A surface Ti atom (bonded to 8 Si, and to 5 C of the adsorbate; 0.5 Å above the adsorbate-free surface's top heavy atom) beside reacted Pt(MeCp)Me3 (split into C3H9Pt (on Si and Ti) and C6H7 (on Ti)) on bare C54-TiSi2(001) (coverage 0.64 per nm²) was studied in r²SCAN ΔSCF on r²SCAN+rVV10 geometries (remark: its lab check passed, but had no case like this; the thin slab distorts; the surface is metastable, as it has a lower form; its calibration, in a metal, may not carry over; other products may be lower), where its Ti 2p3/2 binding energy (referenced to the Fermi level, calibrated to one measured line) equals 454.25 eV.

TiN(111), with a full layer of O in the places of the next N, and H on one O in three was studied in RPBE ΔSCF on r²SCAN+rVV10 geometries (remark: its lab check passed, but had no case like this; an idealized termination; its calibration, in a metal, may not carry over), where its Ti 2p3/2 XPS binding energy in the bulk interior, Fermi-level referenced and calibrated to a single measured line equals 454.75 eV.